Simulation summary

When SnTe (Pnma) (+0.8% biaxial strain in the (100) plane) is calculated with rev-vdW-DF2, the E(ε) − E(0) is 0.887 meV/atom and the direction-averaged in-plane stress σ<sub>ip</sub> (positive for tension) is 0.588 GPa.
We ran HSE06 on Al<sub>12</sub>Mn (Im-3) (under 10 GPa) and found that its average DOS within approximately ±0.4 eV of the Fermi level is 0.171 states/eV per atom.
We ran PET-OMat-S (machine-learned potential) on Y<sub>2</sub>LaCaTe<sub>4</sub> (Imma) (Imma-type order, 62% pairs of dissimilar atoms) and found that its ΔH<sub>f</sub> is -1.45 eV/atom.
We ran DD-r²SCANH on CsHBr<sub>2</sub> (I4/mcm) (shear strain of +0.75% between the [110] and [001] directions) and found that its theoretical band gap is 7.34 eV.
We ran PBEsol on PtCoIr<sub>2</sub> (P4mm) (↑↑↓↓ spin order) and found that its magnetic moment is 0.00 μB/atom.
When a two-dimensional (2D) nanosheet of ScGeBiTe<sub>4</sub> is calculated with r²SCAN, the theoretical minimum direct energy gap is 1.047 eV.
We ran LDA on C<sub>16</sub>H<sub>4</sub>Cl<sub>4</sub>N<sub>4</sub> (P-1) (under 6 GPa) (remark: doubtful) and found that its hole eff. mass (directional harmonic avg.) is 1.479 mₑ.
We ran PET-OMat-S (machine-learned potential) on Pd6Te (R-3m) (remark: without LO-TO splitting) and found that its top zone-centre optical mode is 194 1/cm.
When Ni<sub>2</sub>Co<sub>2</sub>RuSi<sub>10</sub> (R3m) (under 3 GPa) is calculated with MGGAC, the theoretical band gap is 0.00 eV.
We ran PBEsol on Al<sub>6</sub>GaNAs<sub>6</sub> (Cm) (-1.2% uniaxial deformation along [100]) and found that its electron effective mass m* is 0.11 mₑ.
We ran MACE-MPA-0 (machine-learned potential) on Zn<sub>2</sub>Pu (Fd-3m) and found that its v<sub>L</sub> (polycrystal) is 3.298 km s⁻¹, its isotropic aggregate V<sub>S</sub> is 1.742 km s⁻¹ and its Debye temperature derived from elastic moduli is 216.9 K.
When RhSr<sub>2</sub>CdO<sub>5</sub> (Immm) ((001)-plane biaxial strain: -2.25%) is calculated with r²SCAN, the maximum first-shell bond length around cadmium is 2.895 angstrom and the strain perpendicular to the (001) plane is 1.213 %.
When Zr3S2Se2Te2 (P3m1) is calculated with HSE06+D3(BJ), the theoretical band gap is 0.00 eV.
When Al<sub>8</sub>Ga<sub>4</sub>PtPdLa<sub>2</sub> (I4/mmm) is calculated with r²SCAN, the average DOS within approximately ±0.4 eV of the Fermi level is 0.206 states/eV per atom, the Hill shear modulus is 55.09 GPa, the VRH Young's modulus is 139.3 GPa, the elastic modulus C<sub>11</sub> is 153.2 GPa, the elastic modulus C<sub>12</sub> is 72.30 GPa and the elastic modulus C<sub>13</sub> is 67.54 GPa.
When GaZnCr<sub>4</sub> (P4/nmm) is calculated with PET-OMat-S (machine-learned potential) (remark: not the ground state), the Hill shear modulus is 71.21 GPa, the VRH Young's modulus is 163.6 GPa, the elastic modulus C<sub>11</sub> is 161.8 GPa, the elastic modulus C<sub>12</sub> is 25.98 GPa, the elastic modulus C<sub>13</sub> is 43.48 GPa and the elastic modulus C<sub>33</sub> is 148.7 GPa.
When ZnCa<sub>2</sub>Si (Fm-3m) is calculated with PET-OMat-S (machine-learned potential), the Hill shear modulus is 29.82 GPa, the VRH Young's modulus is 71.26 GPa, the elastic modulus C<sub>11</sub> is 68.98 GPa, the elastic modulus C<sub>12</sub> is 23.91 GPa, the elastic modulus C<sub>44</sub> is 35.97 GPa and the Poisson's ratio (Voigt–Reuss–Hill average) is 0.195.
When Pb<sub>2</sub>STe (Cmmm) is calculated with HSE06, the theoretical band gap is 0.79 eV.
When La<sub>5</sub>CdS<sub>8</sub> (I-4) is calculated with r²SCAN+SOC, the mean atomic volume is 24.0 Å³ per atom.
We ran rVV10 on CH<sub>2</sub>Br<sub>2</sub> (C2/c) and found that its mean atomic volume is 17.8 Å³ per atom.
We ran r²SCAN on Co<sub>3</sub>Rh<sub>2</sub> (Fmmm) (under 2.5 GPa) and found that its average DOS within approximately ±0.2 eV of the Fermi level is 1.102 states/eV per atom, its spin polarisation in the vicinity of the Fermi level is -50.39 % and its maximum spin magnetic moment on a single atom is 2.055 Bohr magnetons.
We ran PBEsol on Hf<sub>2</sub>GeAs<sub>3</sub> (P-4m2) and found that its B<sub>0</sub> is 124 GPa.
When BaPb2 (P6/mmm) is calculated with r²SCAN, the mean atomic volume is 39.5 Å³ per atom.
We ran PBEsol+DMFT on PtCo<sub>2</sub>SiGe (Amm2) (under 6 GPa) and found that its largest screened d-shell local moment in the paramagnetic phase is 0.390 Bohr magnetons, its largest instantaneous d-shell magnetic moment is 1.432 Bohr magnetons and its effective mass enhancement is 1.661.
When IrAsTe (Pca21) (-2.25% uniaxial strain along [010]) is calculated with r²SCANh, the absorption edge at α = 10 μm⁻¹ is 2.456 eV, the optical reflectivity at a wavelength of 589 nm is 41.48 %, the refractive index at 589 nm is 4.617, the imaginary part of the refractive index at 589 nm is 0.064, the refractive index at 193 nm is 2.026 and the imaginary part of the refractive index at 193 nm is 2.858.